{"formula": "amorphous InGaZnO4 with a low mass density of 5.53 g cm⁻³", "case": "O atom (bonded to 1 Ga and 2 Zn; 2.73 Å from the defect) at interstitial H (charge -1; as H on metal; nearest metals Zn at 1.7 Å, Zn at 1.7 Å, Ga at 3.3 Å, Zn at 3.5 Å and In at 3.7 Å)", "xc": "HSE06 on r2SCAN geometries", "remark": "such values missed their lab check; a learned potential made the glass; usually not the lowest form at this charge", "NQCC C_Q for ¹⁷O [MHz]": 5.90}